DFT results

compound	symmetry	case	method	remark	net spin magnetization summed over all La sites [electrons]	net spin magnetization summed over all O sites [electrons]	net spin magnetization summed over all Sn sites [electrons]
hexagonal La2O3	P-3m1	Sn on La's site, charge -2, spin 1/2, about C1 symmetry	HSE06	this charge is never the stable one	0.18	0.41	0.41